Computed values

formula	space group	system	functional	remark	result
MgO	#225	Na_Mg-N_O, lowest-energy configuration for each charge state	DD-r2SCAN	the supercell may bias an open shell's anisotropy; not checked against measurements	slope of the formation energy with tensile biaxial strain in the (001) plane (charge 0, minimum over orientations) -140 meV/%; slope of the formation energy with tensile biaxial strain in the (001) plane (charge 0, maximum over orientations) -123 meV/%; slope of the formation energy with tensile strain under uniaxial stress along [110] (charge 0, minimum over orientations) -103 meV/%; slope of the formation energy with tensile strain under uniaxial stress along [110] (charge 0, maximum over orientations) -28 meV/%
cubic Y₂O₃	#206	Si_Y-Ca_Y, lowest-energy configuration for each charge state	DD-r2SCAN	the supercell may bias an open shell's anisotropy; not checked against measurements	slope of the formation energy with tensile biaxial strain in the (001) plane (charge +1, Fermi level at the valence band top, minimum over orientations) 54 meV/%; slope of the formation energy with tensile biaxial strain in the (001) plane (charge +1, Fermi level at the valence band top, maximum over orientations) 123 meV/%; slope of the formation energy with tensile strain under uniaxial stress along [110] (charge +1, Fermi level at the valence band top, minimum over orientations) 11 meV/%; slope of the formation energy with tensile strain under uniaxial stress along [110] (charge +1, Fermi level at the valence band top, maximum over orientations) 67 meV/%
monoclinic HfO₂	#14	Ta_Hf-La_Hf, lowest-energy configuration for each charge state	DFT-HSE06	the supercell may bias an open shell's anisotropy; not checked against measurements	slope of the formation energy with tensile biaxial strain in the (001) plane (charge +1, Fermi level at the valence band top) -133 meV/%; slope of the formation energy with tensile strain under uniaxial stress along [100] (charge +1, Fermi level at the valence band top) 3 meV/%
α-Al₂O₃	-	F_O-C_O, lowest-energy configuration for each charge state	DFT-HSE06	the supercell may bias an open shell's anisotropy; not checked against measurements	slope of the formation energy with tensile biaxial strain in the (001) plane (charge 0) -178 meV/%; slope of the formation energy with tensile strain under uniaxial stress along [100] (charge 0, minimum over orientations) -73 meV/%; slope of the formation energy with tensile strain under uniaxial stress along [100] (charge 0, maximum over orientations) -49 meV/%
α-quartz SiO₂	#154	Liᵢ-Mg_Si, lowest-energy configuration for each charge state	DFT-HSE06	the spin is unsure; the supercell may bias an open shell's anisotropy; not checked against measurements	slope of the formation energy with tensile biaxial strain in the (001) plane (charge +1, Fermi level at the valence band top) -90 meV/%; slope of the formation energy with tensile strain under uniaxial stress along [100] (charge +1, Fermi level at the valence band top, minimum over orientations) -66 meV/%; slope of the formation energy with tensile strain under uniaxial stress along [100] (charge +1, Fermi level at the valence band top, maximum over orientations) 1 meV/%
rutile SnO₂	#136	Pd_Sn, lowest-energy configuration for each charge state	DFT-r2SCAN	the supercell may bias an open shell's anisotropy; not checked against measurements	slope of the formation energy with tensile biaxial strain in the (001) plane (charge -1, Fermi level at the valence band top) 25 meV/%; slope of the formation energy with tensile strain under uniaxial stress along [100] (charge -1, Fermi level at the valence band top) 5 meV/%